DFT results

GeSi2N4 (space group Imma, no. 74) / DFT (PBEsol) / longest Ge bond length in the first coordination shell: 1.978 angstrom
GeSi3 (space group Fmm2), -1% uniaxial strain along [001] / DFT (PBEsol) / longest Ge bond length in the first coordination shell: 2.431 angstrom / mean transverse strain ε_trans: 0.320 %
CoNiGeSi (space group P21/m), -1.5% biaxial strain in the (001) plane / DFT (PBEsol) / longest Ge bond length in the first coordination shell: 2.645 angstrom / out-of-plane strain normal to (001): 1.601 %